First-principles data

Crystal	Symmetry	System	Theory	Remark	Result	expt.
ScGaO$_{3}$	C2/m, no. 12	-	DFT-PBE	-	mean electron mass 0.43 electron masses	-
Na$_{3}$Pb$_{2}$	Cmmm, no. 65	-	PET-MAD-S 1.6 (machine-learned potential)	without LO-TO splitting	top optical phonon 159 cm⁻¹	-
La2CuSi3	P-6m2	Sr substituting for La, 1 in 8	DFT-PBEsol	-	density of states within about 0.4 eV of the Fermi level 0.535 states/eV per atom	-
PtSSe	C2/m, no. 12	neutral selenium monovacancy, 36-site supercell	GFN1-xTB (tight binding)	-	density of states within about 0.4 eV of the Fermi level 0.319 states/eV per atom	-
(11$\bar{2}$0)-oriented InGaNAs surface	P3m1, no. 156	3.7 Å slab	revPBE	-	ionization potential 4.91 eV	-
ordered In0.25Ga0.25Al0.5N	Pm	tin incorporated on the gallium sublattice, 1/4 substitution	DFT-PBE	doubtful: it includes the strain energy of another functional's geometry	substitution energy 2.63 eV	-
MgSn$_{2}$O$_{3}$	C2/m, no. 12	-	PBE+D3(BJ)	-	mean spacing of the layers 4.664 Å	-
(010)-oriented Hf$_{2}$VCN$_{2}$ surface	Imm2, no. 44	8.9 Å slab	DFT-PBEsol	not the ground state; doubtful	surface energy 1.53 J/m²	-
W$_{2}$SSe$_{3}$	P3m1, no. 156	-	LAK	-	calculated widest gap near the Fermi level 1.119 eV; calculated gap between filled and empty levels 1.119 eV	-
MoSn3O8	Cmmm	-	DFT-PBEsol	-	lattice constant a 6.690 Å; lattice constant b 6.690 Å; lattice constant c 6.459 Å	-
SnGe	P6$_{3}$mc, no. 186	neutral germanium monovacancy, 36-atom supercell, Ge-rich conditions	DFT-PBEsol	-	defect formation energy 1.34 eV	-
Fe$_{2}$HfO$_{4}$	Fd$\bar{3}$m, no. 227	-	PW91	-	net moment 1.14 μB per atom	-
InSbSe$_{3}$	C2/m, no. 12	-	r²SCAN+D3(BJ)	-	volume 26.1 Å³ per atom	-
HfTi$_{2}$Nb$_{3}$CN$_{5}$	Cm, no. 8	-	MACE-MPA-0 (machine-learned potential)	-	energy of formation -1.31 eV per atom	-
Mg2GeSiO6	R3	Fe substituting for Ge, 1 in 4	DFT-PBE	-	lattice constant a 4.896 Å; lattice constant c 13.75 Å; mean distance from the doped site to its 6 nearest neighbours 1.909 Å; change in volume per atom -0.376 %	-
zinc-blende HgSe	F-43m	(110) surface, 4.4 Å film	PBE+D3(BJ)	-	calculated band gap 1.12 eV	bulk HgSe (F-43m): band gap 0.0 eV (zero-gap material)
(11$\bar{2}$0)-oriented SnGe$_{4}$SeTe$_{4}$ surface	R3m, no. 160	8.4 Å slab	DFT (LDA)	-	electron affinity 4.25 eV	-
(010)-oriented SnGe$_{2}$N$_{4}$ surface	P2$_{1}$/m, no. 11	6.4 Å slab	DFT-PBEsol	-	ionization potential 6.03 eV	-
(010)-oriented Pt$_{5}$NiSi$_{3}$ surface	Amm2, no. 38	22.5 Å slab	DFT-r2SCAN	doubtful: it includes the strain energy of another functional's geometry	surface energy 1.48 J/m²	-
(010)-oriented CsRb surface	P2$_{1}$/m, no. 11	12.6 Å slab	DFT-PBEsol	doubtful: the k-mesh, or the interpolation on it, may be too coarse	density of states within about 0.2 eV of the Fermi level 1.055 states/eV per atom	-
SrAg$_{4}$AsSb	R3m, no. 160	substitutional silicon impurity at the arsenic site, site fraction 1/4	DFT-PBEsol	-	substitution energy 0.69 eV	-
(11$\bar{2}$0)-oriented TiAs surface	P6$_{3}$/mmc, no. 194	3.7 Å slab	DFT-PBE	-	work function 4.81 eV	-
Al4As3P	P-43m	-	DFT-PBEsol	-	mean electron mass 0.30 electron masses	-
SnGeO$_{4}$	P2/c, no. 13	-	PBE+D3(BJ)	-	calculated smallest direct gap 1.279 eV	-
TiCoSi	Pnma	(100) surface, 6.1 Å film	DFT-r2SCAN	doubtful: it includes the strain energy of another functional's geometry	surface energy 2.78 J/m²	-
(100)-oriented Mg$_{3}$Zn$_{2}$HgO$_{6}$ surface	C2, no. 5	9.8 Å slab	DFT-PBEsol	-	electron affinity 4.61 eV	-
ZnHgTe2	Cm	-	r²SCAN+D3(BJ)	doubtful: it includes the strain energy of another functional's geometry	energy of formation -0.36 eV per atom	-
NaPSe$_{2}$	C2/m, no. 12	neutral selenium monovacancy (5-fold site), 32-atom host supercell, chemical potentials taken from the elemental phases	DFT-PBEsol	doubtful: it includes the strain energy of another functional's geometry	defect formation energy 1.90 eV	-
NbSnSe$_{2}$Te$_{2}$	P2/m, no. 10	2D sheet, layer count 1	PBE+D3(BJ)	-	cleavage energy 0.48 J/m²	-
trirutile-type MgTa$_{2}$O$_{6}$	-	-	MACE-MPA-0 (machine-learned potential)	-	energy of formation -3.05 eV per atom	-
LiB$_{3}$C$_{3}$	Amm2, no. 38	-	PBE+D3(BJ)	-	density of states within about 0.4 eV of the Fermi level 0.327 states/eV per atom	-
GeSi$_{3}$C$_{4}$	P3m1, no. 156	-	DFT-PBEsol	-	lattice constant a 3.116 Å; lattice constant c 10.20 Å	-